Compound & Case & Theory & Remark & Log10 of the net rate per site in s⁻¹, ignoring competing reactions (150 °C) & Log10 of the net rate per site in s⁻¹, ignoring competing reactions (250 °C) & Log10 of the net rate per site in s⁻¹, ignoring competing reactions (350 °C) \\
\hline
amorphous WO3 with 4.1 OH per nm² (a model of tungsten's native oxide) & reaction [C2H3O2]* + HfCl4 → Cl* + [C2H3O2]HfCl3 at a full inhibitor layer of acetic acid (bound by AcOH + OH* → C2H3O2* + H2O; 3.4 per nm²), 1.46 nm² cell, gas at 10 Pa & transition-state theory on HSE06-D3(BJ)//r2SCAN+rVV10 & not checked against measurements; an unconfirmed saddle; one patch of a glass that a learned potential made; with estimated vibrations & -13.7 & -9.3 & -7.9 \\
amorphous Ta2O5 with 4.7 OH per nm² & reaction [C4H9S]* + Ru(tmm)(CO)3 → [C4H9S]Ru(tmm)(CO)2* + CO (Ru(tmm)(CO)3 = tricarbonyl(trimethylenemethane)ruthenium) at a full inhibitor layer of butanethiol (bound by BuSH + OH* → C4H9S* + H2O; 3.1 per nm²), 1.27 nm² cell, gas at 10 Pa & transition-state theory on optB88-vdW//r2SCAN+rVV10 & not checked against measurements; an unconfirmed saddle; one patch of a glass that a learned potential made; the slab has a lower form; with estimated vibrations & -13.8 & -11.4 & -9.7 \\
amorphous SiO$_{2}$ with 4.1×10¹⁴ OH/cm² & reaction [C5H13O2Si]* + Ru(PhEt)(Et-chd) → [C5H13O2Si]Ru(PhEt)* + Et-chd (Ru(PhEt)(Et-chd) = (1-ethyl-1,4-cyclohexadiene)(ethylbenzene)ruthenium) at a full inhibitor layer of trimethoxy(propyl)silane (bound by Si(nPr)(OMe)3 + H* → SiC5H13O2* + CH4O; 2.8 per nm²), less one molecule per cell,, 1.45 nm² periodic slab, gas held at 10 Pa & transition-state theory on optB88-vdW//r2SCAN+rVV10 & not checked against measurements; from a constrained structure, not a true saddle; one patch of a glass that a learned potential made; the constraint may raise the top; the products lie above the transition state; the separated products may be too high; the slab has a lower form; with estimated vibrations & -25.1 & -20.6 & -17.6 \\
bare Cu(111) & reaction HfCpCl3 → HfCl3* + C5H5* (HfCpCl3 = trichloro(cyclopentadienyl)hafnium) at a full inhibitor layer of aniline (bound by aniline → C6H6N* + ½ H2; 5.4 per nm²), 1.48 nm² cell, gas at 10 Pa & transition-state theory on r2SCAN+rVV10 & not checked against measurements; a surface atom is drawn up, over an unknown barrier; from a constrained structure, not a true saddle; the final products' energy is unknown; with estimated vibrations & -38.3 & -31.3 & -26.4 \\